Simulation summary

Crystal, Symmetry, Theory, Lowest ω_opt(Γ) (< 0 if imaginary) [cm⁻¹]
Zn5Cu6Ge, P2/m, GGA-PBEsol, 82.19